Computed values

B2GP-PLYP-D3(BJ)//ωB97X-D3(BJ) predicts that Br⁻ production by DEA to gas-phase SbBr₃ with SbBr₂ as the neutral fragment (remark: not checked against measurements) has a thermodynamic threshold (T = 0 K) of -0.49 eV.

r2SCAN with a full core hole predicts that an O atom (neighbours Ga at 1.81 Å (which has 4 O), Ga at 1.94 Å (5 O), In at 2.07 Å (5 O)) in amorphous InGaZnO₄ (defect-free, melt-quenched sample 6, broadened by 1 eV, energy scale aligned to the experimental peak of ZnO) (remark: such values missed their lab check; a learned potential made the glass) has an O K-edge XANES onset energy at σ = 0.25 Mb of 532.10 eV, an O K-edge XAS intensity-weighted average energy (IWAE, 528–548 eV) of 539.05 eV, an O K-edge XAS peak position (1st of 4 peaks) of 534.3 eV, an O K-edge XAS peak position (peak 2 of 4) of 536.9 eV, an O K-edge XAS peak energy E_peak (3rd of 4) of 540.3 eV and an O K-edge XAS peak position (4th of 4 peaks) of 543.4 eV.